Simulation summary

Within r²SCAN, CdY₅ (P4/mmm) is found to have a DOS within ~0.4 eV of EF of 1.430 states/eV per atom, a shear modulus (VRH average) of 20.86 GPa, a Young's modulus (Voigt–Reuss–Hill average) of 53.51 GPa, a C11 of 68.73 GPa, a C12 of 18.75 GPa and a C13 of 35.13 GPa.

Within r²SCAN, the (110) surface of Ti3Te4 (C2/m) (10.7 Å film) is found to have a mean nearest-neighbor separation of 2.676 Å, a z_max − z_min of the slab's atomic positions of 10.36 Å and a smallest interatomic separation of 2.583 Å.

A neutral vacancy on the selenium sublattice (site 1 of 8) in Pt₂SnTiSe₈ (P3m1) (relative to the pure elements, supercell of 36 atoms) was studied in rVV10, where its E_form equals 1.8 eV.

A neutral Se interstitial in HgZn5SeTe5 (Cm) (36-atom cell) was studied in r²SCAN, where its calculated largest Eg near the Fermi energy equals 1.304 eV and its calculated HOMO-LUMO gap equals 1.304 eV.

Within optPBE-vdW, a neutral Zr-on-Pd antisite (site 4 of 4) in Zr2Pd9Ge (P4/mmm) (24-atom cell) is found to have a DOS within ~0.4 eV of EF of 0.372 states/eV per atom.

Ni₂Cu₄SiGeO₁₀ (Cm) was studied in LDA, where its net spin moment equals 0.2 μB/atom.

Within r²SCAN+SOC, a neutral vacancy on the niobium sublattice (site 1 of 5) in SnNb₁₄Ta (P4/mmm) (32-atom supercell) is found to have a DOS within ~0.4 eV of EF of 1.097 states/eV per atom.

Within r²SCAN, InBa₂O₄ (001) (I4/mmm) (thickness t = 13.2 Å) is found to have a DOS within ~0.2 eV of EF of 1.170 states/eV per atom.

A 2D sheet of Ga₂RaBr₆ (R3) (number of layers: 4) was studied in r²SCAN+D3(BJ)+SOC (remark: doubtful), where its conduction band minimum below the vacuum level equals 3.5 eV.

Substitutional molybdenum on the tantalum site in W₆NbTa (P4/mmm) (sublattice concentration 1/4) was studied in HSE06, where its energy of substitution equals 0.2 eV.

Within r²SCAN, CdCu₂SiTe₄ (Fmm2) (remark: doubtful) is found to have a conduction-band effective mass of 0.13 m0.

Within rVV10, a neutral Pt vacancy (next to 4 Se and 2 Te) in Pt2Se3Te (Pm) (24-atom cell) (remark: doubtful: the cell, or its vacuum, may be too small for this result) is found to have a DOS within ~0.4 eV of EF of 0.407 states/eV per atom.

Substitutional molybdenum on the zirconium site (next to 2 In and 10 Zr) in InZr₅ (P6̄2m) (sublattice concentration 1/30) was studied in MACE-MPA-0 (machine-learned potential), where its energy of substitution equals 0.7 eV.

Zn₂MgRb₂Se₄ (010) (C2/m) (thickness t = 8.0 Å) was studied in WC (remark: doubtful: it includes the strain energy of another functional's geometry), where its surface formation energy equals 0.6 J/m².

Within TM, Ag₂Au (I4₁/amd) is found to have a DOS within ~0.4 eV of EF of 0.302 states/eV per atom.

Within PBEsol, Mo substituting for Ti in TiTa2Sb (P42/mmc) (1 in 8) is found to have a DOS within ~0.4 eV of EF of 0.899 states/eV per atom.

InMnTi₂ (P4/mmm) was studied in r²SCAN+rVV10, where its volume per atom equals 16 Å³ per atom.

Within HISS, substitutional lead on the zirconium site (site 3 of 3) in NbZrCN (P3m1) (sublattice concentration 1/12) is found to have a DOS within ~0.4 eV of EF of 0.191 states/eV per atom.

Mg2Si2P3As (C2) was studied in r²SCAN, where its unit-cell parameter a equals 11.76 Å, its unit cell dimension b equals 5.754 Å and its c equals 5.791 Å.

Within r²SCAN+SOC, the (001) surface of CuTa2O6 (P-1) (5.9 Å film) (remark: not the ground state; doubtful: it includes the strain energy of another functional's geometry) is found to have a surface formation energy of 1.4 J/m².

Cu₂AgZnLi₁₀ (C2) was studied in r²SCAN, where its volume per atom equals 15 Å³ per atom.

Within r²SCAN, Ni₃Si₄ (112̄0) (R3̄m) (thickness t = 3.6 Å) (remark: doubtful) is found to have a DOS within ~0.2 eV of EF of 0.489 states/eV per atom.

Pt substituting for Rh (next to 3 Ge and 8 Zn) in Rh2Zn4GeSi (P-6m2) (1 in 8) was studied in TM (remark: doubtful: it includes the strain energy of another functional's geometry), where its energy of substitution equals 0.1 eV.

SnRuCe (001) (C2/m) (thickness t = 19.2 Å) was studied in HSE06, where its DOS within ~0.2 eV of EF equals 0.378 states/eV per atom.